Simulation summary

crystal & space group & system & functional & remark & surface energy per unit area [J/m^2] \\
\hline
WC-type HfS & P$\bar{6}$m2 & (11$\bar{2}$0) slab, 11.7 Å film & WC & doubtful: it includes the strain energy of another functional's geometry & 2.1 \\
geikielite (MgTiO3) & R-3 & (10-11) surface, 8.3 Å film & HSE06 & - & 1.4 \\
Cu2SiTe3 & Imm2 & (100) surface, 6.3 Å film & SevenNet-l3i5 (machine-learned potential) & - & 0.2 \\
CoZr$_{3}$Si$_{2}$ & Pnma & (001) slab, 10.3 Å film & HSEsol & doubtful: it includes the strain energy of another functional's geometry & 2.1 \\
Sn$_{4}$CoFe & I422 & (100) slab, 9.5 Å film & r²SCAN & doubtful & 0.7 \\
AgAu$_{2}$Mg$_{2}$ & P4/mbm & (101) slab, 11.9 Å film & SevenNet-0 (machine-learned potential) & - & 0.7 \\
Co$_{8}$Rh & I4/mmm & (100) slab, 3.7 Å film & SevenNet-0 (machine-learned potential) & - & 2.7 \\
WMo2Si6 & Fmmm & (001) surface, 6.8 Å film & PBEsol & - & 2.4 \\